Simulation summary

1. amorphous oxide with a metal composition of In:Ga:Zn = 3:1:2, Zn atom (bonded to 4 O; 2.42 Å from the defect) at interstitial H (charge -1; as a hydroxyl; nearest metals Zn at 2.4 Å, Zn at 2.4 Å, Zn at 2.5 Å, In at 2.8 Å and In at 2.9 Å): HSE06 on r2SCAN geometries (remark: such values missed their lab check; a learned potential made the glass; metals trap two of the electrons, and in HSE06 such forms are almost never as stable as charge +1) ⁶⁷Zn NQCC (C_Q) 21.5 MHz
2. amorphous In-Zn oxide (In:Zn = 1:1), Zn atom (bonded to 4 O at 1.94 to 2.04 Å), defect-free, quenched sample 4: DFT (r2SCAN) (remark: such values missed their lab check; a learned potential made the glass) ⁶⁷Zn NQCC (C_Q) 15.6 MHz, quadrupolar asymmetry parameter η_Q 0.83